First-principles data

| compound | symmetry | system | method | N(E) within ~0.4 eV of EF [states/eV per atom] | spin polarisation of the electronic states near the Fermi level [%] | total spin magnetic moment of the cell [μ_B] | maximum site-projected spin moment [μ_B] |
|---|---|---|---|---|---|---|---|
| Ni6Sb | P4/mmm, No. 123 | cobalt substituting for nickel (site 2 of 3), on 1 of 24 sublattice sites | optB86b-vdW | 1.301 | -34.76 | 9.105 | 1.799 |